| formula | theory | density ρ [g/cm³] | energy above the lowest-energy combination of other phases [meV atom⁻¹] | atomization energy per atom [eV atom⁻¹] | measured |
|---|---|---|---|---|---|
| α-nitrogen(IV) oxide | r²SCAN+rVV10 | 2.09 | -64 | 3.73 | density = 1.979 g/cm³ (solid, 78 K) |